{"formula": "Mn3Sn2Se2 (manganese tin selenide)", "sg": "R-3m, #166", "case": "substitutional As impurity at the Sn site (12-fold site), 1/8 substitution", "xc": "DFT-r2SCAN", "near-Fermi-level density of states (DOS, window half-width ≈ 0.4 eV) [states/eV per atom]": 0.578, "spin polarisation near the Fermi level [%]": -0.71, "total spin moment ms of the cell [μ_B]": 31.71, "maximum atom-resolved spin moment [μ_B]": 2.869}
{"formula": "Ca-Pd-Au compound CaPd3Au2", "sg": "P6/mmm, #191", "case": "substitutional Cd impurity at the Ca site, 1/6 substitution", "xc": "DFT-PBEsol", "near-Fermi-level density of states (DOS, window half-width ≈ 0.4 eV) [states/eV per atom]": 0.589}
{"formula": "Zr3GeSi", "sg": "C2/m", "case": "Sb substituting for Si, 1 in 6", "xc": "DFT-PBEsol", "near-Fermi-level density of states (DOS, window half-width ≈ 0.4 eV) [states/eV per atom]": 0.683}
{"formula": "Sc-Co-Ga compound Sc2Co3Ga", "sg": "R-3m, #166", "case": "substitutional Er impurity at the Sc site, 1/8 substitution", "xc": "TASK", "remark": "doubtful", "near-Fermi-level density of states (DOS, window half-width ≈ 0.4 eV) [states/eV per atom]": 0.913, "spin polarisation near the Fermi level [%]": -43.46, "total spin moment ms of the cell [μ_B]": 15.94}
{"formula": "V2S", "sg": "P4/nmm", "case": "neutral S-on-V antisite (14-fold site), 24-atom cell", "xc": "r2SCAN+rVV10", "near-Fermi-level density of states (DOS, window half-width ≈ 0.4 eV) [states/eV per atom]": 0.687}
{"formula": "Sr2NiCuSb2 (strontium nickel copper antimonide)", "sg": "P-6m2, #187", "xc": "DFT-r2SCAN", "remark": "doubtful", "near-Fermi-level density of states (DOS, window half-width ≈ 0.4 eV) [states/eV per atom]": 0.414}
{"formula": "K3TiNb2O9 (potassium titanium niobium oxide)", "sg": "P-3m1, #164", "case": "neutral Nb-on-K antisite defect (site 2 of 2), 30-site supercell", "xc": "HISS", "near-Fermi-level density of states (DOS, window half-width ≈ 0.4 eV) [states/eV per atom]": 0.000}
{"formula": "Sn3HfS7Te", "sg": "P3m1, #156", "case": "substitutional In impurity at the Hf site, 1/4 substitution", "xc": "r2SCAN+D3(BJ)", "near-Fermi-level density of states (DOS, window half-width ≈ 0.4 eV) [states/eV per atom]": 0.204}
{"formula": "IrRh2CoO8", "sg": "Cmmm", "case": "neutral N interstitial, 24-atom cell", "xc": "DFT-r2SCAN", "near-Fermi-level density of states (DOS, window half-width ≈ 0.4 eV) [states/eV per atom]": 0.473}
{"formula": "La-Cu-Ga compound LaCu4Ga6", "sg": "P-6m2, #187", "xc": "DFT-r2SCAN", "near-Fermi-level density of states (DOS, window half-width ≈ 0.4 eV) [states/eV per atom]": 0.305}
{"formula": "Pd2Si (palladium silicide)", "sg": "Fm-3m, #225", "xc": "DFT-r2SCAN", "near-Fermi-level density of states (DOS, window half-width ≈ 0.4 eV) [states/eV per atom]": 0.464}
{"formula": "Sc6Sn2O (scandium tin oxide)", "sg": "P-3m1, #164", "xc": "DFT-r2SCAN", "near-Fermi-level density of states (DOS, window half-width ≈ 0.4 eV) [states/eV per atom]": 1.038}
{"formula": "PdNi3N", "sg": "C2/m", "case": "neutral Ni vacancy (site 1 of 3), 30-atom cell", "xc": "N12", "near-Fermi-level density of states (DOS, window half-width ≈ 0.4 eV) [states/eV per atom]": 1.150}
{"formula": "La2Au3AgAl4", "sg": "P-4m2", "case": "neutral Ag-on-Au antisite (5-fold site), 30-atom cell", "xc": "DFT-HSE06", "near-Fermi-level density of states (DOS, window half-width ≈ 0.4 eV) [states/eV per atom]": 0.438}
{"formula": "Ir6Cu6Al11Ga", "sg": "P1", "case": "middle pair", "xc": "DFT-HSE06", "near-Fermi-level density of states (DOS, window half-width ≈ 0.4 eV) [states/eV per atom]": 0.064}
{"formula": "CuF3 (copper fluoride)", "sg": "Im-3, #204", "xc": "r2SCAN+D3(BJ)", "near-Fermi-level density of states (DOS, window half-width ≈ 0.4 eV) [states/eV per atom]": 0.364}
{"formula": "InBi2", "sg": "P6/mmm", "xc": "DFT (LDA)", "remark": "doubtful", "near-Fermi-level density of states (DOS, window half-width ≈ 0.4 eV) [states/eV per atom]": 0.555}
{"formula": "Sc-Rh-Pd-In compound Sc4RhPd2In", "sg": "R-3m, #166", "case": "substitutional Au impurity at the Pd site, 1/8 substitution", "xc": "TM", "near-Fermi-level density of states (DOS, window half-width ≈ 0.4 eV) [states/eV per atom]": 0.657}
{"formula": "SrAg2Si2 (strontium silver silicide)", "sg": "I4/mmm, #139", "case": "neutral Sr-site vacancy, 25-site supercell", "xc": "DFT-r2SCAN", "near-Fermi-level density of states (DOS, window half-width ≈ 0.4 eV) [states/eV per atom]": 0.349}
{"formula": "Na3AuIn2", "sg": "Fd-3m", "case": "neutral Au vacancy, 24-atom cell", "xc": "DFT-HSE06", "near-Fermi-level density of states (DOS, window half-width ≈ 0.4 eV) [states/eV per atom]": 0.286}
{"formula": "Sn3PbSi2 (tin lead silicide)", "sg": "I-4m2, #119", "xc": "DFT-PBEsol", "remark": "doubtful: it relaxed to a cell whose proportions differ from the given one's by over 8%", "near-Fermi-level density of states (DOS, window half-width ≈ 0.4 eV) [states/eV per atom]": 0.146}
{"formula": "Fe-Au-Zn compound FeAuZn", "sg": "P4/nmm, #129", "case": "substitutional Mo impurity at the Fe site, 1/8 substitution", "xc": "vdW-DF-cx", "remark": "doubtful", "near-Fermi-level density of states (DOS, window half-width ≈ 0.4 eV) [states/eV per atom]": 0.629, "spin polarisation near the Fermi level [%]": -16.23, "total spin moment ms of the cell [μ_B]": 14.14, "maximum atom-resolved spin moment [μ_B]": 2.336}
{"formula": "TiPd5Sb (titanium palladium antimonide)", "sg": "P4/mmm, #123", "xc": "MS1", "near-Fermi-level density of states (DOS, window half-width ≈ 0.4 eV) [states/eV per atom]": 0.603}
{"formula": "Ba2ScSnO6 (barium scandium tin oxide)", "sg": "Fm-3m, #225", "xc": "mBEEF", "near-Fermi-level density of states (DOS, window half-width ≈ 0.4 eV) [states/eV per atom]": 0.727}
{"formula": "Ru-Ir-Ni compound Ru2Ir9Ni", "sg": "P4/mmm, #123", "xc": "DFT-r2SCAN", "near-Fermi-level density of states (DOS, window half-width ≈ 0.4 eV) [states/eV per atom]": 0.944}
{"formula": "A15 Ta3Au", "sg": "Pm-3n", "case": "Na substituting for Au, 1 in 8", "xc": "BEEF-vdW", "near-Fermi-level density of states (DOS, window half-width ≈ 0.4 eV) [states/eV per atom]": 1.120}
{"formula": "V-Ru compound VRu3", "sg": "Cmcm, #63", "xc": "DFT-r2SCAN", "near-Fermi-level density of states (DOS, window half-width ≈ 0.4 eV) [states/eV per atom]": 1.137}
{"formula": "NiPS", "sg": "P21/c, #14", "xc": "DFT-PBEsol", "near-Fermi-level density of states (DOS, window half-width ≈ 0.4 eV) [states/eV per atom]": 0.553, "Hill-averaged shear modulus GH [GPa]": 59.35, "isotropic Young's modulus in the Voigt–Reuss–Hill (VRH) scheme [GPa]": 155.9, "Hill-averaged Poisson ratio": 0.314, "longitudinal wave velocity of the polycrystalline aggregate [km s⁻¹]": 6.746, "speed of sound (shear waves, polycrystal) [km s⁻¹]": 3.515}
{"formula": "Pt-Ni compound Pt5Ni6", "sg": "P1, #1", "case": "neutral Ni-site vacancy (site 5 of 6), 33-site supercell", "xc": "HSEsol", "near-Fermi-level density of states (DOS, window half-width ≈ 0.4 eV) [states/eV per atom]": 0.342, "spin polarisation near the Fermi level [%]": -34.03, "total spin moment ms of the cell [μ_B]": 22.83, "maximum atom-resolved spin moment [μ_B]": 1.284}
{"formula": "Hf3Zr5C2N2", "sg": "C2", "xc": "DFT-PBEsol", "near-Fermi-level density of states (DOS, window half-width ≈ 0.4 eV) [states/eV per atom]": 0.549, "ΔH_mix relative to Zr4CN (I-4m2) and Hf4CN (I-4m2) [meV/atom]": -2.113}
{"formula": "Fe-Co compound Fe6Co", "sg": "R-3m, #166", "case": "neutral Fe-site vacancy (next to 3 Co and 5 Fe), 28-site supercell", "xc": "DFT-PBEsol", "near-Fermi-level density of states (DOS, window half-width ≈ 0.4 eV) [states/eV per atom]": 0.954, "spin polarisation near the Fermi level [%]": 13.48, "total spin moment ms of the cell [μ_B]": 59.42, "maximum atom-resolved spin moment [μ_B]": 2.468}
{"formula": "YNbN2 (yttrium niobium nitride)", "sg": "P63/mmc, #194", "case": "substitutional Zr impurity at the Nb site, 1/8 substitution", "xc": "HSEsol", "near-Fermi-level density of states (DOS, window half-width ≈ 0.4 eV) [states/eV per atom]": 0.103}